Calculated properties

Q: What does r²SCAN give for L11 PtCu (R-3m) (-1% biaxial strain in the (0001) plane) (remark: doubtful)?
A: The density of states within about 0.2 eV of the Fermi level is 0.376 states/eV per atom.

Task: estimate the PBE+D3(BJ) result for InBi (P4/nmm) (+2.4% uniaxial strain along [001], other dimensions held) (remark: doubtful).
Answer: mean Fermi velocity 6.600 10⁵ m/s

Task: estimate the DFT-LDA result for rhombohedral lithium tantalum niobium oxide (Li2TaNbO6) (R3, no. 146) (ε_biax = +2.25% in the (11-20) plane).
Answer: mean electron mass 0.95 electron masses

Q: What does GGA-PBE give for YCuZn (Imm2)?
A: The theoretical band gap is 0.00 eV.